With mBEEF, we obtain for CsCl-type rhodium aluminide an average DOS within approximately ±0.2 eV of the Fermi level of 0.245 states/eV per atom and a ⟨v_F⟩ of 5.876 10⁵ m/s.

Calculations on YMnOTe2 (C2/m) with DFT-PBEsol yield an average DOS within approximately ±0.2 eV of the Fermi level of 0.366 states/eV per atom, a near-E_F spin polarization of 5.15 % and a largest atomic spin magnetic moment of 3.964 Bohr magnetons.

With hybrid DFT (HSE06), we obtain for Hf2MnRh (P4/mmm) an average DOS within approximately ±0.2 eV of the Fermi level of 0.194 states/eV per atom.

With DFT (r2SCAN), we obtain for vanadium(IV) telluride (R3m) (at 0.5 GPa) an average DOS within approximately ±0.2 eV of the Fermi level of 0.257 states/eV per atom, a ⟨v_F⟩ of 2.033 10⁵ m/s, a near-E_F spin polarization of 69.50 % and a largest atomic spin magnetic moment of 1.254 Bohr magnetons.

Calculations on Sc5Sb4Se (I4/m) (on the lattice of Sc5Sb4Te) with SOGGA yield an average DOS within approximately ±0.2 eV of the Fermi level of 0.282 states/eV per atom.

With BEEF-vdW, we obtain for ZrPt8 (I4/mmm) an average DOS within approximately ±0.2 eV of the Fermi level of 0.990 states/eV per atom.

With DFT-PBEsol, we obtain for LaNiAl (C2/m) (+3.38% shear strain between [010] and [100]) an average DOS within approximately ±0.2 eV of the Fermi level of 0.494 states/eV per atom, an E_strain of 3.973 meV atom⁻¹ and a shear stress of 1.873 GPa.

Calculations on Zr2WAl2 (P4/mbm) with DFT (r2SCAN) yield an average DOS within approximately ±0.2 eV of the Fermi level of 0.574 states/eV per atom.

With hybrid DFT (HSE06), we obtain for Li2Al (Cmcm) an average DOS within approximately ±0.2 eV of the Fermi level of 0.240 states/eV per atom.

With N12, we obtain for SrAu2Ga2 (P4/nmm) an average DOS within approximately ±0.2 eV of the Fermi level of 0.441 states/eV per atom.

Calculations on yttrium monotelluride (P-6m2) with OFR2 yield an average DOS within approximately ±0.2 eV of the Fermi level of 1.347 states/eV per atom and a ⟨v_F⟩ of 2.660 10⁵ m/s.

With hybrid DFT (HSE06), we obtain for TiPt2CoGe2 (P-6m2) an average DOS within approximately ±0.2 eV of the Fermi level of 0.366 states/eV per atom, a near-E_F spin polarization of 3.76 % and a largest atomic spin magnetic moment of 1.878 Bohr magnetons.

Experiment gives unstrained MnCo2Ge (L21, Fm-3m) an ordered moment of 3.6 μB (for Mn). Calculations on MnCo2Ge (Fm-3m) (-1% biaxial strain in the (111) plane) with hybrid DFT (HSE06) yield an average DOS within approximately ±0.2 eV of the Fermi level of 0.390 states/eV per atom, a near-E_F spin polarization of -14.12 %, a largest atomic spin magnetic moment of 3.604 Bohr magnetons, an E_strain of 2.627 meV atom⁻¹ and a mean in-plane normal stress in the tension-positive convention of -3.790 GPa.

With DFT-PBEsol, we obtain for Co6PtNi (C2/m) an average DOS within approximately ±0.2 eV of the Fermi level of 1.057 states/eV per atom, a near-E_F spin polarization of -69.41 %, a Voigt–Reuss–Hill shear modulus of 113.6 GPa, a Young's modulus E in the Hill approximation of 294.7 GPa, a largest atomic spin magnetic moment of 1.740 Bohr magnetons and a Poisson's ratio (Hill) of 0.297.

With DFT (r2SCAN), we obtain for Pd2NiSi4 (C2/m) (-1.6% uniaxial strain along [100]) an average DOS within approximately ±0.2 eV of the Fermi level of 0.324 states/eV per atom, an E_strain of 1.157 meV atom⁻¹ and a uniaxial normal stress (compression negative) of -1.646 GPa.

With DFT (r2SCAN), we obtain for D0a TaNi3 (-1.5% biaxial strain in the (001) plane, other dimensions held) an average DOS within approximately ±0.2 eV of the Fermi level of 0.567 states/eV per atom, an E_strain of 10.01 meV atom⁻¹ and a mean in-plane normal stress in the tension-positive convention of -8.902 GPa.